DFT results

Calculations on interstitial O in alpha-Al2O3 (R-3c) (charge -2, atom: Al with 7 O at 1.82 to 2.36 Å, 1.9 Å from the defect) with HSE06 ΔSCF on r²SCAN geometries (remark: such values missed their lab check, which had only other elements) yield a ΔBE(Al 2p) vs. defect-free bulk of -0.54 eV.
Calculations on a silicon dopant on an aluminum site in wurtzite aluminum nitride (P6<sub>3</sub>mc) (charge -1, atom: Al with 4 N at 1.90 to 2.00 Å and 1 Si at 2.45 Å, 2.5 Å from the defect) with r²SCAN ΔSCF (remark: such values missed their lab check, which had only other elements) yield a ΔBE(Al 2p) vs. defect-free bulk of -0.89 eV, an Al 2p BE shift due to initial-state effects, relative to the perfect lattice of -0.64 eV and a core-hole screening component of the aluminum 2p XPS chemical shift vs. the defect-free crystal of -0.25 eV.